Compound  Space group  System  Functional  Remark  Energy of substitution [eV]
hexagonal MgB2  -  ruthenium at the magnesium position, 1 in 18  vdW-DF3-opt1  doubtful: it includes the strain energy of another functional's geometry  -0.4
Sc3As2Se  C2/m, monoclinic  germanium at the arsenic position, 1 in 10  DFT (PBEsol)  -  1.1
Y6PAs5  C2/m, monoclinic  zirconium at the yttrium position (site 1 of 2), 1 in 18  r2SCAN+SOC  doubtful: it includes the strain energy of another functional's geometry  1.0
Hf3Te2  I4/mmm, tetragonal  gold at the hafnium position (13-fold site), 1 in 15  hybrid DFT (HSE06)  doubtful: it includes the strain energy of another functional's geometry  0.8
Rh3CuAl2  P4/mmm, tetragonal  gallium at the aluminum position, 1 in 8  r2SCAN+SOC  doubtful: it includes the strain energy of another functional's geometry  0.8
MgCu2SnSe4  P-42m, tetragonal  sulfur at the selenium position, 1 in 16  DFT (LDA)  doubtful: it includes the strain energy of another functional's geometry  -0.4
ordered In0.375Al0.625P  R3m, rhombohedral  titanium at the aluminum position (site 4 of 5), 1 in 20  MACE-MPA-0 (machine-learned potential)  -  0.5
InSbSnS  R3m, rhombohedral  magnesium at the indium position, 1 in 8  WC  doubtful: it includes the strain energy of another functional's geometry  -0.3